Simulation summary

1. Mn2Ga5 (P4/mbm), (100) surface, 8.7 Å film: DFT-r2SCAN net magnetic moment 0.83 μB per atom
2. NiBiAsO5 (#2), cobalt at the nickel position, on 1 of 4 sublattice sites: DFT-PBEsol calculated gap between filled and empty levels 0.354 eV
3. Cu2Al3 (P-3m1), Zr substituting for Al (6-fold site), 1 in 27: DFT-r2SCAN lattice constant a 4.142 Å, lattice constant c 4.991 Å, mean distance from the doped site to its 6 nearest neighbours 2.647 Å, change in volume per atom 1.926 %
4. In5S7 (#12), neutral indium vacancy (site 3 of 3), calculated in a cell of 36 atoms: SOGGA density of states within about 0.4 eV of the Fermi level 0.083 states/eV per atom
5. GeTe, freestanding sheet: DFT-HSE06 (remark: doubtful) ionization potential 5.79 eV
6. Fe2Si3 (#164), neutral antisite silicon on the iron sublattice, 30-site supercell, μ_Si at the Si-rich limit: DFT-HSE06 (remark: doubtful: it includes the strain energy of another functional's geometry) formation energy -0.27 eV
7. Ba3AlSb2SO8 (#2), dopants close together: DFT-r2SCAN density of states within about 0.4 eV of the Fermi level 0.090 states/eV per atom
8. chlorargyrite (AgCl), (001) slab, film thickness 16.3 Å: TPSS calculated smallest direct gap 2.304 eV [observed: bulk AgCl (Fm-3m): smallest direct gap = 5.15 eV]
9. Pb3SnSe4 (P4/mmm), (110) surface, 15.1 Å film: HISS electron affinity 3.65 eV
10. LaAuSi (#63): DFT-PBEsol density of states within about 0.4 eV of the Fermi level 0.582 states/eV per atom, shear modulus (Hill average) 44.61 GPa, Young's modulus (Hill average) 116.1 GPa, Poisson's ratio (Hill average) 0.301, longitudinal speed of sound in a polycrystal 4.195 km/s, transverse speed of sound in a polycrystal 2.238 km/s
11. Heusler MnRu2Ga: DFT-r2SCAN (remark: not the ground state) lattice constant a 5.961 Å, density 10.25 g/cm³, mean distance to the nearest neighbour 2.581 Å, shortest distance between two atoms 2.581 Å [observed: a = 5.992 Å (L21, 298 K)]
12. CoOsF6 (#148), (11-20) slab, film thickness 7.8 Å: DFT-PBEsol net magnetic moment 0.79 μB per atom